With non-SCC DFTB (tight binding), we obtain for rock-salt SiC (Fm-3m) an energy relative to the R3m structure of 896.0 meV/atom.